Task: estimate the PBEsol at r²SCAN's lattice result for Si on Hf's site next to interstitial O in HfO2 (Pca21) (charge +1, C1 symmetry).
Answer: length of the defect's O-O bond 1.348 Å and mean Si–O distance (defect Si to 3 O neighbours) 1.775 Å

Task: estimate the r²SCAN+rVV10 result for a surface O atom (bonded to O and 2 In; 1.2 Å below the adsorbate-free surface's top heavy atom) beside reacted F2 (split into 2 × F (on In)) on clean In2O3(111) (bixbyite, space group Ia-3) (adsorbate coverage of 0.56 per nm²) (remark: other products may be lower).
Answer: internuclear distance of the oxygen-oxygen bond 1.51 Å, shortest O–In bond 2.19 Å and largest bonded O–In distance 2.20 Å